Compound; Case; Functional; Remark; Result
free-standing (110) slab of monoclinic (P21/c) HfO2 with 5 cation layers; bare; LDA on r2SCAN+rVV10 geometries; not checked against measurements; "γ_surf (mean of both faces) 1.98 J/m²; relative energy with the bulk monoclinic (P21/c) phase set to zero 936.8 meV per cation; magnitude of the vacuum-level offset between the two faces 0.05 eV"
a free-standing (101) film of 8 cation layers cut from non-polar orthorhombic (Pbcn) Hf0.5Zr0.5O2; indexed on a 4.9 × 5.7 × 5.2 Å cell, Hf and Zr in alternate planes, bare; r2SCAN+rVV10; "not checked against measurements; it may have no barrier to the lower form; only metastable"; "γ_surf (mean of both faces) 1.80 J/m²; relative energy with the bulk monoclinic (P21/c) phase set to zero 706.0 meV per cation; ΔE above the lowest-energy configuration found for the same film 9 meV per cation; magnitude of the vacuum-level offset between the two faces 0.92 eV"
a free-standing (011) film of 6 cation layers cut from polar orthorhombic (Pca21) ZrO2; polar axis c, with 3 H2O taken up on each face and 1 × (H⁺ taken off on the positive face and H⁺ added on the negative face) per 38 Å² cell; r2SCAN on r2SCAN+rVV10 geometries; not checked against measurements; "γ_surf (mean of both faces, relative to the crystal and free H2O at 0 K) -0.13 J/m²; E − E_ref (ref.: bulk monoclinic P21/c with isolated H2O at 0 K) -0.5 meV per cation; energy of the parent bulk crystal relative to the bulk monoclinic (P21/c) phase 50.0 meV per cation"